- C15b MgLaNi4, neutral La vacancy, 24-atom cell, from the pure elements: TPSS (remark: doubtful: it includes the strain energy of another functional's geometry) formation energy 3.14 eV